Formula	Case	Method	Remark	Result
amorphous SiO2 (4.1 OH/nm²)	etch step (*O)3SiF + HF(g) → (*O)2SiF2 + *OH (HF breaking the Si-O back bond, with a neighbouring group of the surface as the proton's relay), four-coordinate silicon site, initial bond distances 1.58 Å to fluorine and 1.60, 1.61 and 1.63 Å to oxygen, 1.45 nm² cell	RPBE//r²SCAN+rVV10	not checked against measurements; one patch of a glass that a learned potential made; one site of one small amorphous model; the reference surface relaxed to a lower form; the surface is metastable, as it has a lower form	pre-reaction adsorption energy, negative for a bound state -0.17 eV; product energy with respect to the separated reactants -1.37 eV
H-passivated Si(110)	reaction SiHCl(g) + H* → SiH2Cl* (insertion in a surface bond) at a surface Si atom, 1.25 nm² surface cell	ωB97M-V//r²SCAN+rVV10 with a CCSD(T) cluster correction	not checked against measurements	adsorption energy prior to reaction, negative for binding -0.53 eV; E_rxn (product vs. separated reactants) -2.29 eV
2×1-reconstructed clean Si(001)	reaction Si2H6(g) → Si2H5* + H* (dissociative adsorption) at the two atoms of one dimer (bare Ge and bare Ge), 2.36 nm² surface cell	HSE06-D3(BJ)//r²SCAN+rVV10	not checked against measurements	adsorption energy prior to reaction, negative for binding -0.80 eV; E_rxn (product vs. separated reactants) -2.08 eV
otherwise H-passivated Ge(001)-2×1 surface	reaction H2O(g) → OH* + H* (dissociative adsorption) at the two atoms of one dimer (bare Ge and bare Ge), 2.56 nm² surface cell	HSE06-D3(BJ)//r²SCAN+rVV10	not checked against measurements	adsorption energy prior to reaction, negative for binding -0.55 eV; E_rxn (product vs. separated reactants) -1.28 eV
fluorinated monoclinic HfO2(-111), with 18.3 F per nm²	ligand transfer F* + NbCl5 → Cl* + NbFCl4, which hands Cl to a top Hf atom (originally bonded to 5 F and 3 O), 1.31 nm² cell	rev-vdW-DF2//r²SCAN+rVV10	not checked against measurements; the starting site has a lower form; the surface is metastable, as it has a lower form	pre-reaction adsorption energy, negative for a bound state -0.53 eV; reaction energy before product desorption, relative to the separated reactants -0.73 eV; net reaction energy including product desorption, relative to the separated reactants, for the lowest-energy surface form found 0.19 eV
β-Si3N4(10-10) with surface group densities of 4.5 nm⁻² for NH2 and 4.5 nm⁻² for NH	etch step (*N)3Si(NH2) + HF(g) → (*N)3SiF + NH3(g) (HF replacing NH2), 1.32 nm² surface cell	HSE06-D3(BJ)//r²SCAN+rVV10 with a ωB97M-V cluster correction	not checked against measurements	pre-reaction adsorption energy (negative = favorable) -0.76 eV; ΣE(isolated products) − ΣE(isolated reactants) -0.97 eV; energy of the adsorbed products relative to the separated reactants -1.38 eV; desorption energy E_des of the volatile product 0.42 eV